Relaxed structures from a DFT study of SiHCl3 adsorbed on a free monolayer of h-BN

They can include metastable forms and reference structures, such as a clean host or a free molecule. Learned potentials proposed many of the starting structures, and made any amorphous part.

A slab (B25Cl3HN25Si), relaxed in r2SCAN+rVV10 with the first atom held:
55
Lattice="12.5026 0 0 -6.2513 10.8276 0 0 0 21" pbc="T T F"
B 0 1.444 5.028
N 1.25 0.722 5.038
N 3.751 0.723 5.043
N 6.252 0.722 5.024
N 8.752 0.722 5.018
N 11.252 0.722 5.029
B 2.501 1.444 5.04
B 5.001 1.444 5.03
B 7.502 1.444 5.018
B 10.002 1.444 5.02
N 0 2.888 5.029
N 2.501 2.888 5.039
N 5.001 2.888 5.023
N 7.502 2.888 5.023
N 10.002 2.888 5.013
B -1.25 3.609 5.028
B 1.25 3.61 5.039
B 3.751 3.609 5.038
B 6.251 3.609 5.033
B 8.752 3.609 5.028
N -1.25 5.053 5.045
N 1.25 5.053 5.047
N 8.752 5.053 5.049
B 0 5.775 5.049
B 1.25 7.941 5.044
N 1.25 9.384 5.028
N 3.751 9.384 5.045
B 0 10.106 5.035
B 2.5 10.106 5.03
B 5.001 10.106 5.043
N 3.751 5.053 5.051
N 6.252 5.053 5.052
B -2.501 5.775 5.052
B 2.501 5.775 5.052
B 5.001 5.775 5.056
B 7.502 5.775 5.057
N -2.5 7.219 5.061
N 0 7.219 5.053
N 2.501 7.219 5.053
N 5.001 7.219 5.061
N 7.502 7.219 5.065
B -3.751 7.941 5.063
B -1.25 7.941 5.056
B 3.751 7.941 5.054
B 6.252 7.941 5.061
N -3.751 9.384 5.059
N -1.25 9.384 5.051
N 6.251 9.384 5.054
B -5.001 10.106 5.051
B -2.5 10.106 5.052
Cl 5.839 2.358 8.386
Cl 9.154 2.468 8.393
Cl 1.341 10.369 8.397
Si 7.527 1.457 9.066
H 7.523 1.46 10.532

A slab (B25Cl3HN25Si), relaxed in r2SCAN+rVV10 with the first atom held:
55
Lattice="12.5026 0 0 -6.2513 10.8276 0 0 0 21" pbc="T T F"
B 0 1.444 5.028
N 1.25 0.722 5.038
N 3.751 0.722 5.037
N 6.252 0.722 5.02
N 8.752 0.722 4.994
N 11.252 0.722 5.021
B 2.501 1.444 5.036
B 5.002 1.444 5.027
B 7.502 1.444 5.002
B 10.002 1.444 5.002
N 0 2.888 5.021
N 2.501 2.887 5.032
N 5.002 2.888 5.02
N 7.502 2.887 4.993
N 10.002 2.887 4.993
B -1.25 3.609 5.002
B 1.25 3.609 5.025
B 3.751 3.609 5.025
B 6.252 3.609 5.002
B 8.752 3.609 4.989
N -1.25 5.053 4.994
N 1.251 5.053 5.022
N 3.751 5.053 5.022
N 6.251 5.053 4.994
N 8.752 5.053 4.993
B -2.5 5.774 5.003
B 0 5.775 5.012
B 2.501 5.775 5.024
B 5.002 5.775 5.012
B 7.502 5.774 5.002
N -2.5 7.218 5.02
N 0 7.218 5.022
N 2.501 7.218 5.024
N 5.001 7.218 5.022
N 7.502 7.218 5.02
B -3.75 7.94 5.027
B -1.25 7.94 5.025
B 1.251 7.94 5.023
B 3.751 7.94 5.024
B 6.252 7.94 5.025
N -3.75 9.384 5.037
N -1.25 9.384 5.032
N 1.251 9.384 5.022
N 3.751 9.384 5.022
N 6.252 9.384 5.032
B -5.001 10.106 5.036
B -2.5 10.106 5.036
B 0 10.106 5.025
B 2.501 10.106 5.012
B 5.001 10.106 5.025
Cl 8.753 1.693 8.366
Cl -2.092 4.567 8.364
Cl 7.094 4.566 8.362
Si 8.752 3.609 9.038
H 8.751 3.611 10.503

A slab (B25Cl3HN25Si), relaxed in r2SCAN+rVV10 with the first atom held:
55
Lattice="12.5026 0 0 -6.2513 10.8276 0 0 0 21" pbc="T T F"
B 0 1.444 5.028
N 1.25 0.722 5.036
N 3.751 0.721 5.034
N 6.251 0.721 5.033
N 8.752 0.721 5.033
N 11.252 0.722 5.036
B 2.5 1.444 5.024
B 5.001 1.443 5.032
B 7.502 1.443 5.031
B 10.002 1.444 5.023
N 0 2.887 5.005
N 2.501 2.887 5.004
N 5.001 2.887 5.032
N 7.502 2.887 5.031
N 10.002 2.887 5.002
B -1.251 3.609 5.001
B 1.25 3.609 5.003
B 3.75 3.609 5.021
B 6.251 3.609 5.035
B 8.752 3.609 5.02
N -1.25 5.052 5
N 1.25 5.052 5.001
N 3.751 5.052 5.03
N 6.251 5.053 5.041
N 8.752 5.052 5.029
B -2.5 5.774 5.02
B 0 5.774 4.999
B 2.5 5.774 5.021
B 5.001 5.774 5.041
B 7.502 5.774 5.04
N -2.5 7.218 5.029
N 0 7.218 5
N 2.5 7.218 5.029
N 5.001 7.218 5.047
N 7.502 7.218 5.047
B -3.751 7.94 5.041
B -1.25 7.939 5.019
B 1.25 7.939 5.019
B 3.751 7.94 5.042
B 6.251 7.94 5.05
N -3.751 9.383 5.043
N -1.25 9.383 5.031
N 1.25 9.383 5.031
N 3.751 9.383 5.043
B -5.001 10.106 5.045
B -2.501 10.105 5.037
B 0 10.105 5.031
B 2.501 10.105 5.037
B 5.001 10.106 5.045
N 6.251 9.384 5.05
Cl 1.625 3.33 8.388
Cl -1.691 3.392 8.382
Cl 0.02 6.235 8.375
Si -0.017 4.322 9.055
H -0.019 4.327 10.521

A slab (B25Cl3HN25Si), relaxed in r2SCAN+rVV10 with the first atom held:
55
Lattice="12.5026 0 0 -6.2513 10.8276 0 0 0 21" pbc="T T F"
B 0 1.444 5.028
N 1.25 0.722 5.024
N 3.751 0.722 5.023
N 6.251 0.722 5.023
N 8.752 0.722 5.025
N 11.252 0.722 5.028
B 2.5 1.444 5.027
B 5.001 1.444 5.027
B 7.502 1.444 5.024
B 10.002 1.444 5.024
N 0 2.888 5.026
N 2.5 2.888 5.034
N 5.001 2.887 5.032
N 7.502 2.888 5.021
N 10.002 2.888 5.016
B -1.25 3.61 5.014
B 1.25 3.609 5.029
B 3.751 3.609 5.033
B 6.252 3.609 5.025
B 8.752 3.61 5.008
N -1.25 5.053 4.998
N 1.25 5.053 5.024
N 3.751 5.053 5.033
N 6.252 5.053 5.022
N 8.752 5.053 4.988
B -2.501 5.774 4.996
B -0.001 5.775 5.004
B 2.5 5.775 5.026
B 5.001 5.775 5.026
B 7.502 5.775 5.002
N -2.501 7.218 5.003
N 0 7.219 4.991
N 2.5 7.219 5.022
N 5.001 7.219 5.023
N 7.502 7.219 4.997
B -3.751 7.941 4.996
B -1.25 7.941 4.997
B 1.25 7.94 5.009
B 3.751 7.94 5.025
B 6.252 7.94 5.013
N -3.751 9.384 4.99
N -1.25 9.384 4.998
N 1.25 9.384 5.016
N 3.751 9.384 5.026
N 6.251 9.384 5.017
B -5.001 10.106 5.01
B -2.501 10.105 5.003
B 0 10.106 5.013
B 2.5 10.106 5.024
B 5.001 10.106 5.025
Cl 8.444 6.06 8.382
Cl -0.76 6.423 8.384
Cl -2.722 9.098 8.376
Si -2.515 7.195 9.051
H -2.517 7.198 10.517
